Calculated properties

At the r²SCAN level, MgSiO3 (P-1, No. 2) shows a ΔHf of -3.05 eV/atom. In the lab, MgSiO3 (I) shows a formation enthalpy of -1548.9 kJ/mol (298.15 K, HF solution calorimetry).

According to r²SCAN, BaCuGaP2 (Pnma) has a V/N of 20.4 Å³/atom.

According to r²SCAN, Li2Mn2GeO5 (Cm) has a bulk modulus K of 84 GPa.

According to r²SCAN, SrCrSnAs2 (Pbcm, No. 57) has a D_calc of 5.64 g/cc, an energy above the convex hull of competing phases of 197 meV atom⁻¹, an E_coh of 3.36 eV/atom and a DOS at EF of 0.29 per eV per atom.

At the r2SCAN+U level, Ni3TiO5 (P3, No. 143) shows a ΔHf of -1.87 eV/atom.

According to r²SCAN, Ca2Mg2OF6 (Fd-3m, No. 227) has a total magnetic moment per atom of 0.00 Bohr magnetons per atom.

According to r2SCAN+rVV10, K3SbTe3Se (R3m, No. 160) has a modulus of rigidity of 6 GPa and a Young's modulus of 16 GPa.

At the PBEsol+DMFT at 600 K with a fixed double counting, paramagnetic level, YVNi (P4/nmm, No. 129) (double counting: fixed, bands: pbesol, kelvin: 600) shows a DMFT spectral gap in the paramagnetic state of 0.0 eV, a mass renormalisation factor within DMFT of 1.40, a γ per formula unit (DMFT) of 14.8 mJ/(mol K²), a DMFT long-time local moment along one axis in the paramagnetic state, maximum over sites of 0.60 μB and a largest instantaneous local magnetic moment along one axis from DMFT of 2.06 μB.